Simulation summary

When the silicon nitride cluster model Si(NH2)3-NH2 in the second intermediate state of its Si–N bond-breaking reaction with H3PO4 in water (3 further explicit waters, etchant at 1 mol/L, associative path; at this point: adduct) is calculated with ωB97M-V/SMD//B3LYP-D4, the Wiberg bond order between the central Si and the leaving N is 0.46, the IAO charge on the central Si atom is 1.74 e, the intrinsic atomic orbital (IAO) charge of the departing nitrogen is -0.77 e and the Si-O Wiberg bond order (new bond) is 0.63.
We ran ωB97M-V/SMD//B3LYP-D4 on the first intermediate formed when aqueous HF cleaves the Si-N bond of the silicon nitride model cluster Si(OH)F2-NHSiH3 (3 further explicit waters, etchant at 1 mol/L, associative path; at this point: adduct) and found that its Wiberg bond order between the central Si and the leaving N is 0.77, its IAO charge on the central Si atom is 1.96 e and its intrinsic atomic orbital (IAO) charge of the departing nitrogen is -1.20 e.